DFT-r2SCAN run on TiSi2 (titanium silicide) (Fddd), H hopping between interstitial positions (remark: not checked against measurements) finished: migration energy for three-dimensional diffusion excluding zero-point energy = 0.46 eV, migration energy for three-dimensional diffusion including zero-point energy = 0.44 eV
PBEsol on rescaled r²SCAN geometries run on TiN (titanium nitride) (Fm-3m), F hopping between interstitial positions (remark: not checked against measurements) finished: migration energy for three-dimensional diffusion excluding zero-point energy = 1.18 eV, activation energy for three-dimensional migration including r2SCAN zero-point energy = 1.15 eV
r²SCAN+rVV10 on rescaled r²SCAN geometries run on Ir (Fm-3m), B hopping between interstitial positions (remark: the same calculation in r2SCAN missed its lab check on diffusivities) finished: migration energy for three-dimensional diffusion excluding zero-point energy = 2.41 eV, activation energy for three-dimensional migration including r2SCAN zero-point energy = 2.38 eV
DFT-r2SCAN run on Ru2Al3 intermetallic (I4/mmm), Cl hopping between interstitial positions (remark: not checked against measurements; reaching this path from the most stable site may cost more) finished: migration energy for three-dimensional diffusion excluding zero-point energy = 2.93 eV, migration energy for three-dimensional diffusion including zero-point energy = 2.92 eV
PBEsol on rescaled r²SCAN geometries run on ZrN (zirconium nitride) (Fm-3m), F hopping between interstitial positions (remark: not checked against measurements) finished: migration energy for three-dimensional diffusion excluding zero-point energy = 1.89 eV, activation energy for three-dimensional migration including r2SCAN zero-point energy = 1.86 eV
RPBE on rescaled r²SCAN geometries run on NiAl intermetallic (Pm-3m), F hopping between interstitial positions (remark: not checked against measurements) finished: migration energy for three-dimensional diffusion excluding zero-point energy = 0.29 eV, activation energy for three-dimensional migration including r2SCAN zero-point energy = 0.28 eV
r²SCAN+rVV10 on rescaled r²SCAN geometries run on RuAl intermetallic (Pm-3m), S hopping between interstitial positions (remark: not checked against measurements) finished: migration energy for three-dimensional diffusion excluding zero-point energy = 1.14 eV, activation energy for three-dimensional migration including r2SCAN zero-point energy = 1.12 eV
DFT-r2SCAN run on Mo (Im-3m), Br hopping between interstitial positions (remark: not checked against measurements; the small cell strains the interstitial, raising its energy; the small cell strains the saddle, raising its energy) finished: migration energy for three-dimensional diffusion excluding zero-point energy = 0.04 eV, migration energy for three-dimensional diffusion including zero-point energy = 0.03 eV
RPBE on rescaled r²SCAN geometries run on TaN (P-6m2), He migration by the interstitial mechanism (remark: not checked against measurements) finished: migration energy for three-dimensional diffusion excluding zero-point energy = 2.44 eV, activation energy for three-dimensional migration including r2SCAN zero-point energy = 2.41 eV
r²SCAN+rVV10 on rescaled r²SCAN geometries run on Ti2N (titanium nitride) (P4_2/mnm), F hopping between interstitial positions (remark: not checked against measurements) finished: migration energy for three-dimensional diffusion excluding zero-point energy = 2.28 eV, activation energy for three-dimensional migration including r2SCAN zero-point energy = 2.30 eV
r²SCAN+rVV10 on rescaled r²SCAN geometries run on TiB2 (P6/mmm), O migration by the interstitial mechanism (remark: not checked against measurements) finished: migration energy for three-dimensional diffusion excluding zero-point energy = 1.09 eV, activation energy for three-dimensional migration including r2SCAN zero-point energy = 1.06 eV
PBEsol on rescaled r²SCAN geometries run on Ni3Al intermetallic (Pm-3m), O hopping between interstitial positions (remark: not checked against measurements; run without spin, though r2SCAN would give the crystal moments) finished: migration energy for three-dimensional diffusion excluding zero-point energy = 0.89 eV, activation energy for three-dimensional migration including r2SCAN zero-point energy = 0.88 eV
r²SCAN+rVV10 on rescaled r²SCAN geometries run on Al3Sc (Pm-3m), Cl migration by the interstitial mechanism (remark: not checked against measurements) finished: migration energy for three-dimensional diffusion excluding zero-point energy = 0.50 eV, activation energy for three-dimensional migration including r2SCAN zero-point energy = 0.51 eV
r²SCAN+rVV10 on rescaled r²SCAN geometries run on Mo3Al intermetallic (Pm-3n), O hopping between interstitial positions (remark: not checked against measurements) finished: migration energy for three-dimensional diffusion excluding zero-point energy = 0.47 eV, activation energy for three-dimensional migration including r2SCAN zero-point energy = 0.44 eV
r²SCAN+rVV10 on rescaled r²SCAN geometries run on RuSi (ruthenium silicide) (Pm-3m), B hopping between interstitial positions (remark: not checked against measurements) finished: migration energy for three-dimensional diffusion excluding zero-point energy = 1.65 eV, activation energy for three-dimensional migration including r2SCAN zero-point energy = 1.61 eV
PBEsol on rescaled r²SCAN geometries run on W (Im-3m), S migration by the interstitial mechanism (remark: not checked against measurements; the barrier differs much at the rougher settings that chose the path) finished: migration energy for three-dimensional diffusion excluding zero-point energy = 0.26 eV, activation energy for three-dimensional migration including r2SCAN zero-point energy = 0.24 eV
RPBE on rescaled r²SCAN geometries run on ScAl intermetallic (Pm-3m), Cl hopping between interstitial positions (remark: not checked against measurements) finished: migration energy for three-dimensional diffusion excluding zero-point energy = 1.16 eV, activation energy for three-dimensional migration including r2SCAN zero-point energy = 1.14 eV
RPBE run on Co (P6_3/mmc), B hopping between interstitial positions, ferromagnetically ordered (remark: this method missed its lab check on diffusivities) finished: migration energy for three-dimensional diffusion excluding zero-point energy = 1.24 eV, migration energy for three-dimensional diffusion including zero-point energy = 1.20 eV
PBEsol on rescaled r²SCAN geometries run on TaC (tantalum carbide) (Fm-3m), B hopping between interstitial positions (remark: not checked against measurements) finished: migration energy for three-dimensional diffusion excluding zero-point energy = 1.53 eV, activation energy for three-dimensional migration including r2SCAN zero-point energy = 1.52 eV
DFT-r2SCAN run on TiAl intermetallic (P4/mmm), C hopping between interstitial positions (remark: not checked against measurements; run without spin, though r2SCAN would give the crystal moments; reaching this path from the most stable site may cost more) finished: migration energy for three-dimensional diffusion excluding zero-point energy = 2.69 eV, migration energy for three-dimensional diffusion including zero-point energy = 2.65 eV
PBEsol on rescaled r²SCAN geometries run on TiAl3 (I4/mmm), Cl migration by the interstitial mechanism (remark: not checked against measurements) finished: migration energy for three-dimensional diffusion excluding zero-point energy = 0.65 eV, activation energy for three-dimensional migration including r2SCAN zero-point energy = 0.63 eV
DFT-r2SCAN run on Ru (P6_3/mmc), C hopping between interstitial positions (remark: this method missed its lab check on diffusivities) finished: migration energy for three-dimensional diffusion excluding zero-point energy = 1.56 eV, migration energy for three-dimensional diffusion including zero-point energy = 1.54 eV
DFT-r2SCAN run on Al (Fm-3m), H hopping between interstitial positions (remark: this method missed its lab check on activation energies) finished: migration energy for three-dimensional diffusion excluding zero-point energy = 0.22 eV, migration energy for three-dimensional diffusion including zero-point energy = 0.19 eV
DFT-r2SCAN run on Nb (Im-3m), C hopping between interstitial positions (remark: this method missed its lab check on diffusivities) finished: migration energy for three-dimensional diffusion excluding zero-point energy = 1.38 eV, migration energy for three-dimensional diffusion including zero-point energy = 1.34 eV
PBEsol on rescaled r²SCAN geometries run on Cu (Fm-3m), O hopping between interstitial positions (remark: the same calculation in r2SCAN missed its lab check on diffusivities) finished: migration energy for three-dimensional diffusion excluding zero-point energy = 0.60 eV, activation energy for three-dimensional migration including r2SCAN zero-point energy = 0.59 eV
PBEsol on rescaled r²SCAN geometries run on WN (tungsten nitride) (Pm-3m), F hopping between interstitial positions, in its equilibrium configuration F kicks out a host N atom and occupies its site (remark: not checked against measurements; the lowest interstitial has a host atom off its site, which may take a high barrier to reach; in the undisturbed crystal it would dissolve less, bind to vacancies much more strongly and perhaps move faster; a lower path may have been missed; reaching this path from the most stable site may cost more) finished: migration energy for three-dimensional diffusion excluding zero-point energy = 4.39 eV, activation energy for three-dimensional migration including r2SCAN zero-point energy = 4.41 eV
RPBE on rescaled r²SCAN geometries run on Ta2N (tantalum nitride) (P-31m), Cl hopping between interstitial positions, in its equilibrium configuration Cl kicks out a host N atom and occupies its site (remark: not checked against measurements; the lowest interstitial has a host atom off its site, which may take a high barrier to reach; the small cell strains the saddle, raising its energy; reaching this path from the most stable site may cost more) finished: migration energy for three-dimensional diffusion excluding zero-point energy = 1.79 eV, activation energy for three-dimensional migration including r2SCAN zero-point energy = 1.78 eV
PBEsol on rescaled r²SCAN geometries run on IrAl intermetallic (Pm-3m), O hopping between interstitial positions (remark: not checked against measurements; the real crystal is probably full of vacancies, unlike this ideal one) finished: migration energy for three-dimensional diffusion excluding zero-point energy = 0.29 eV, activation energy for three-dimensional migration including r2SCAN zero-point energy = 0.26 eV
RPBE on rescaled r²SCAN geometries run on TiSi (titanium silicide) (Pnma), B hopping between interstitial positions (remark: not checked against measurements) finished: migration energy for three-dimensional diffusion excluding zero-point energy = 1.91 eV, activation energy for three-dimensional migration including r2SCAN zero-point energy = 1.89 eV
PBEsol on rescaled r²SCAN geometries run on RhAl (Pm-3m), B migration by the interstitial mechanism (remark: not checked against measurements) finished: migration energy for three-dimensional diffusion excluding zero-point energy = 0.58 eV, activation energy for three-dimensional migration including r2SCAN zero-point energy = 0.55 eV
r²SCAN+rVV10 on rescaled r²SCAN geometries run on CuAl2 intermetallic (I4/mcm), B hopping between interstitial positions (remark: not checked against measurements) finished: migration energy for three-dimensional diffusion excluding zero-point energy = 1.78 eV, activation energy for three-dimensional migration including r2SCAN zero-point energy = 1.76 eV
DFT-r2SCAN run on AuAl2 (Fm-3m), F migration by the interstitial mechanism (remark: not checked against measurements; the barrier differs much at the rougher settings that chose the path; in at least one functional the barrier is too small to resolve) finished: migration energy for three-dimensional diffusion excluding zero-point energy = 0.22 eV, migration energy for three-dimensional diffusion including zero-point energy = 0.19 eV